DFT (PBEsol) gives PrRbS2 (space group #166) (+1.5% equibiaxial strain in (0001)) an electronic density of states near the Fermi level (within about 0.2 eV) of 2.163 states/eV per atom, a Fermi velocity averaged over the Fermi surface of 0.399 10⁵ m/s, a spin polarization around the Fermi energy of 100 % and a maximum atom-resolved spin moment of 1.914 μB. DFT (PBEsol) gives PdPt2AsTe (space group P21/m) an electronic density of states near the Fermi level (within about 0.2 eV) of 0.481 states/eV per atom. r2SCAN meta-GGA gives In2NiIr2Zr3Mg (space group #38) an electronic density of states near the Fermi level (within about 0.2 eV) of 0.576 states/eV per atom, an isotropic shear modulus μ (Hill approximation) of 48.70 GPa, a Hill-averaged Young's modulus of 131.1 GPa, a Poisson's ratio (Voigt–Reuss–Hill average) of 0.346, a longitudinal wave speed c_L in a polycrystal of 4.594 km/s and a transverse sound velocity v_t of the polycrystalline aggregate of 2.231 km/s. rev-vdW-DF2 predicts that VSCl (space group #12) (-2.4% strain along [010], no Poisson relaxation) (remark: doubtful: the average over energy may be far from the value at the Fermi level itself, and can even change the other way) has an electronic density of states near the Fermi level (within about 0.2 eV) of 0.664 states/eV per atom. HSE12s+SOC predicts that TaIr3Al2 (space group P4/mmm) (at 10 GPa) has an electronic density of states near the Fermi level (within about 0.2 eV) of 0.227 states/eV per atom. r2SCAN meta-GGA predicts that BaCa2Sn (space group Cmcm) (+0.8% biaxial strain in the (001) plane) has an electronic density of states near the Fermi level (within about 0.2 eV) of 0.335 states/eV per atom, an energy difference ΔE with respect to the unstrained lattice of 0.525 meV atom⁻¹ and a mean in-plane normal stress in the tension-positive convention of 0.271 GPa. r2SCAN meta-GGA predicts that CuRhCa3 (space group #11) (+0.8% equibiaxial strain in (100)) (remark: doubtful) has an electronic density of states near the Fermi level (within about 0.2 eV) of 0.348 states/eV per atom. rVV10 predicts that Ni2Se (space group #63) (+2% [001] uniaxial strain) has an electronic density of states near the Fermi level (within about 0.2 eV) of 1.216 states/eV per atom, an energy difference ΔE with respect to the unstrained lattice of 1.656 meV atom⁻¹ and a longitudinal stress in uniaxial tension (+) or compression (−) of 1.668 GPa.